Simulation summary

Ti3AlN(110) (Pm-3m) deposited on ZnSe(110) (F-43m); r²SCAN+rVV10 (remark: this method failed a lab check: work of separation); interfacial work of separation: 2.65 J m⁻²
KYS2(10-14) (R-3m) on top of GaAs(110) (F-43m); r²SCAN+rVV10 with HSE06 band edges; valence band offset ΔE_v (positive if lower in the substrate): -1.57 eV; conduction band offset ΔE_c (positive if lower in the substrate): 0.380 eV
Tl(0001) (P6_3/mmc)/CdTe(111)B (F-43m) Schottky contact; r²SCAN+rVV10 with HSE06 band edges (remark: this method failed a lab check: a barrier's change between two metals on one substrate); n-type Schottky barrier height: 0.398 eV; p-type Schottky barrier height: 0.894 eV
BN/SnS van der Waals heterostructure; r²SCAN+rVV10; binding energy E_b: 15.2 meV/Å^2; vdW gap width: 3.52 Å; interfacial dipole shift: -0.261 eV
2L-CaHI; r²SCAN+rVV10 (remark: this method failed a lab check: normal stiffness); out-of-plane interlayer stiffness: 31.0 GPa/nm
Gd on a ZnS(110) substrate; r²SCAN with HSE06 band edges (remark: this method failed a lab check: a barrier's change between two contacts on one III–V crystal; this method failed a lab check: a barrier's change between two nitrides or other such compounds on Si or Ge; 4f levels left out); n-type Schottky barrier height: 0.652 eV; p-type Schottky barrier height: 2.71 eV
K2PdCl4(201) (P4/mmm) deposited on CuGaTe2(110) (I-42d); r²SCAN+rVV10; interfacial work of separation: 0.192 J m⁻²; minimum distance across the interface d_min: 2.42 Å; interface dipole (ID): -0.588 eV
ML PdSe2/Bi(0001); r²SCAN+rVV10; unrelaxed work of adhesion: 0.415 J m⁻²; height of the monolayer above the substrate surface: 2.66 Å; contact work function: 4.23 eV; vacuum level shift on adding the 2D layer: 0.328 eV